Y<sub>2</sub>MnHfO<sub>6</sub> (P2<sub>1</sub>/c, no. 14) was studied in r2SCAN+U, where its magnitude of m<sub>s</sub>(Mn) with SOC equals 4.19 Bohr magnetons.
Within r²SCAN, K<sub>2</sub>Ni<sub>2</sub>HfSe<sub>4</sub> (P-1, no. 2) is found to have a magnitude of m<sub>s</sub>(Ni) with SOC of 0.85 Bohr magnetons.